{"formula": "(311) MoRuGe surface", "sg": "F-43m", "xc": "DFT (r2SCAN)", "surface energy [J/m2]": 2.2}
{"formula": "(02-21) CaNd3Sc4Te8 surface", "sg": "P-3m1", "xc": "DFT (r2SCAN)", "surface energy [J/m2]": 0.8}
{"formula": "CsNa8Br", "sg": "P4mm", "case": "(001) surface, another cut", "xc": "r2SCAN+rVV10", "remark": "perhaps lowered by a distortion", "surface energy [J/m2]": 0.2}
{"formula": "(100) ZrTe3 surface", "sg": "Cmcm", "xc": "r2SCAN+D4", "surface energy [J/m2]": 0.1}
{"formula": "(011) ReAsSe surface", "sg": "Pmn21", "xc": "r2SCAN+rVV10", "surface energy [J/m2]": 1.5}
{"formula": "Cs2NaGaOS2", "sg": "P21/c", "case": "(100) surface", "xc": "DFT (r2SCAN)", "surface energy [J/m2]": 0.3}
{"formula": "(001) BiTa3O10 surface", "sg": "Pmm2", "xc": "DFT (r2SCAN)", "remark": "may be polar", "surface energy [J/m2]": 0.7}
{"formula": "(310) Na2Sr2(SO4)3 surface", "sg": "I213", "xc": "DFT (r2SCAN)", "remark": "perhaps lowered by a distortion", "surface energy [J/m2]": 0.6}